Computed values

[optB88-vdW] TiRhCu4 [F-43m]: N(E) within ~0.4 eV of EF = 0.632 states/eV per atom
[DFT (PBEsol)] CaPt4Si2 [P42/mnm], Hf substituting for Ca, 1 in 4: N(E) within ~0.4 eV of EF = 0.432 states/eV per atom